| Crystal | System | Theory | Remark | Result |
|---|---|---|---|---|
| low quartz (SiO₂) | Li–Zr defect pair (Liᵢ–Zr_{Si}), total spin moment of 0 μB in the +1 charge state and 1 μB in the 0 charge state | HSE06 hybrid DFT | - | transition level above valence band (+1/0) 6.16 eV; transition level below conduction band (+1/0) 1.66 eV |
| bare anatase-phase TiO₂ (101) substrate | C atom (in CH3Al; bonded to 3 H and Al) of the adsorbed product of the step AlMe2* → AlMe* + Me* (earlier: AlMe3 monomer dissociates at its bond to Me), at a coverage of 0.86/nm² | PBEsol ΔSCF on r2SCAN+rVV10 geometries | its lab check passed, but had no case like this; the product may have lower forms | core-level C 1s binding energy (from the vacuum level of the adsorbate-free surface, calibrated to one measured line) 288.99 eV |
| bare (111)-oriented iridium surface | Cl atom (in Cl4Mo; bonded to Mo) of the adsorbed product of the step MoCl5 → MoCl4* + Cl*, at a coverage of 0.98/nm² | PBEsol ΔSCF on r2SCAN+rVV10 geometries | not checked against measurements; the product may have lower forms | core-level Cl 2p3/2 binding-energy shift (relative to Cl bonded to H in gaseous HCl, after adding the adsorbate-free surface's work function) -3.84 eV |
| a-Ga-Zn-O (cation ratio Ga:Zn = 2:1) | O atom (of a hydroxyl; neighbours Ga at 2.00 Å (which has 3 O), Zn at 2.07 Å (5 O), Zn at 2.23 Å (4 O); H at 0.986 Å; 0.99 Å from the defect) at interstitial H (charge -1; as a hydroxyl; nearest metals Zn at 2.4 Å, Ga at 2.4 Å, Ga at 2.4 Å, Zn at 2.5 Å and Ga at 2.6 Å) | HSE06 ΔSCF on r2SCAN geometries | a learned potential made the glass; metals trap two of the electrons; includes a lasting rearrangement of the glass; without the cell's charged background, about 0.2 eV higher per unit of positive charge | core-level O 1s binding-energy shift (relative to its element's mean in the defect-free film) 0.63 eV |
| reaction Si₂Cl₆* → 2 SiCl₃* on Si-terminated NbSi₂(10-12) precovered with 13.7 F per nm² | surface cell area 1.53 nm² | harmonic transition-state theory on optB88-vdW//rev-vdW-DF2 | the same calculation in rev-vdW-DF2 missed its lab check on clean surfaces' barriers; the surface itself rearranges; the barrier may be too high, as the path starts above the reactants' lowest state; the layer rearranges into a higher form than its reference, and a lower one may exist; may include a further rebuilding of the surface; no saddle, and the path may rise further; may be too fast, as any rise to the separated fragments isn't counted | log10 of the forward rate constant in s⁻¹ (200 °C) -20.9; log10 of the forward rate constant in s⁻¹ (300 °C) -14.8; log10 of the forward rate constant in s⁻¹ (400 °C) -10.6 |
| β-Si3N4(0001) with 6.0 OH and 6.0 NH per nm² | C atom (in C12H33N4Zr; bonded to 3 H and N; C-N 1.44 Å; one of 3 alike) of reacted Zr(NEtMe)4 (turned into C12H33N4Zr (with H from the slab, on O)), coverage 0.67 per nm² | PBEsol ΔSCF on r2SCAN+rVV10 geometries | not checked against measurements; the surface is metastable, as it has a lower form; other products may be lower | core-level C 1s binding-energy shift (relative to C bonded to 3 H and N in gaseous Zr(NEtMe)4, a mean over 4 such atoms) -0.10 eV |
| the reaction MoCp2Cl2* → MoCpCl2* + (Cp)* on Mo(110) precovered with 3.4 C2H5 per nm² | 1.75 nm² cell | rev-vdW-DF2 | this method missed its lab check on clean surfaces' barriers; the clean surface's value is doubtful; the clean surface was searched harder than the layer; only an estimate, as no saddle converged | energy of the transition state less that on the clean surface, both relative to the gas 1.69 eV |
| a CuInP2S6-type monolayer of CuSbP2S6 | uniform polarization reversal at fixed lattice | r2SCAN meta-GGA | not checked against measurements | switching barrier 207.67 meV per 10-atom cell |